Computed values

Task: estimate the DFT-PBE result for SrTiTeO6 (P312).
Answer: theoretical band gap 2.42 eV

Task: estimate the vdW-DF-cx result for NbSeCl (R3m, #160).
Answer: energy of formation -1.20 eV per atom

Q: What does DFT (r2SCAN) give for Pd₅AgP (P4/mmm, #123)?
A: The energy of formation is -0.33 eV per atom.

Task: estimate the DFT (r2SCAN) result for Ra2Sn (Pnma).
Answer: energy of formation -0.63 eV per atom

Q: What does DFT-PBE give for Ta₅C₄ (I4/m, #87)?
A: The theoretical band gap is 0.00 eV.

Q: What does DFT (r2SCAN) give for RbNb₂MoRe₃Te₆ (Pm, #6)?
A: The net moment is 0.00 μB per atom.

Task: estimate the LAK result for SrCaSi (Pnma, #62).
Answer: energy of formation -0.47 eV per atom

Q: What does r2SCAN+rVV10 give for LiRaAs (P6₃/mmc, #194)?
A: The energy of formation is -1.08 eV per atom.